Simulation summary

* gas-phase electron-impact dissociative ionization W(CO)4(PH3) + e⁻ → PH3⁺ + W(CO)4 + 2e⁻: B2GP-PLYP-D3(BJ)//ωB97X-D3(BJ) (remark: not checked against measurements) 0 K thermochemical threshold energy 11.47 eV
* dissociative electron attachment to gas-phase P(OH)3 forming OH⁻ and P(OH)2: B2GP-PLYP-D3(BJ)//ωB97X-D3(BJ) (remark: not checked against measurements) 0 K thermochemical threshold energy 2.68 eV
* the gas-phase dissociative ionization e⁻ + ZrCl3(NH2) → ZrCl2(NH2)⁺ + Cl + 2 e⁻: B2GP-PLYP-D3(BJ)//ωB97X-D3(BJ) (remark: not checked against measurements) 0 K thermochemical threshold energy 12.11 eV
* process VO2F(g) + e⁻ → VO2(g) + F⁺(g) + 2e⁻: B2GP-PLYP-D3(BJ)//ωB97X-D3(BJ) (remark: not checked against measurements) 0 K thermochemical threshold energy 23.47 eV
* the gas-phase dissociative ionization e⁻ + ZnMe(NC4H8) → Zn(NC4H8)⁺ + CH3 + 2 e⁻, ligand: pyrrolidino: B2GP-PLYP-D3(BJ)//ωB97X-D3(BJ) (remark: not checked against measurements) 0 K thermochemical threshold energy 10.17 eV
* gas-phase dissociative electron attachment e⁻ + TaCl4(OPh) → TaCl3(OPh)⁻ + Cl: PBE0-D3(BJ)//ωB97X-D3(BJ) (remark: not checked against measurements) 0 K thermochemical threshold energy 2.28 eV
* gas-phase dissociative ionization e⁻ + HfCpCl2 → HfCl2⁺ + Cp + 2 e⁻: CCSD(T)//ωB97X-D3(BJ) (remark: not checked against measurements) 0 K thermochemical threshold energy 12.25 eV
* the gas-phase dissociative ionization e⁻ + Ta(NEtMe)3 → Ta(NEtMe)2 + NEtMe⁺ (rearranged) + 2 e⁻: B2GP-PLYP-D3(BJ)//ωB97X-D3(BJ) (remark: not checked against measurements) 0 K thermochemical threshold energy 8.95 eV